Simulation summary

1. AuCuSn2 (P3m1), indium substitutional on tin (site 1 of 6), 5.56% In substitution: r²SCAN unit cell dimension a 4.245 angstrom, cell parameter along the c axis 15.91 angstrom, average bond length at the dopant site (6 nearest neighbors) 2.759 angstrom, change in cell volume per atom -0.261 %
2. BaCu2PAs (I4mm), antimony substitutional on arsenic, 1 out of 5: PBEsol substitutional energy 0.38 eV
3. ordered Sb2Se1.5Te1.5 (C2/m), (010) face, 8.3 Å thick film: PBE CBM depth below vacuum 4.08 eV
4. ordered PbHf0.5Ti0.5O3 (I4/m): LDA (remark: doubtful: it includes the strain energy of another functional's geometry) formation energy from the elements -2.74 eV per atom
5. Ga3AlP2As2 (Cm), (010) surface, 9.9 Å film: MS2 (remark: doubtful: it includes the strain energy of another functional's geometry) E_surf 0.82 J m⁻²
6. rock-salt YSb, neutral missing antimony atom, simulation box of 32 atoms: PBEsol density of electronic states g(E) within roughly 0.4 eV on either side of the Fermi level 0.269 states/eV per atom
7. Hg2MgSeTe2 (I-4m2), (100) face, 6.9 Å thick film: HSE06 calculated minimum direct energy gap 1.522 eV
8. layered LiMoO2 (R-3m), (11-20) face, 4.1 Å thick film: LDA density of electronic states g(E) within roughly 0.2 eV on either side of the Fermi level 0.491 states/eV per atom